First-principles data

Within HSE06, a C vacancy near the interface of SiO2 on 4H-SiC(11-20) (2.3 Å into the 4H-SiC from interface 1, at a site bonded to 4 Si) (remark: one site in one model; the carrier is trapped on other atoms nearby; involves a charge that breaks a bond of the interface's own; this method missed its lab check) is found to have a vertical level above valence band of 4H-SiC (charge +1 to 0) of 1.88 eV, a relaxation energy after the vertical transition (charge +1 to 0) of 0.57 eV, a vertical level above valence band of 4H-SiC (charge 0 to +1) of 0.75 eV, a relaxation energy after the vertical transition (charge 0 to +1) of 0.56 eV and a mass-weighted displacement ΔQ between the charge states (+1/0) of 1.5 amu^½ Å.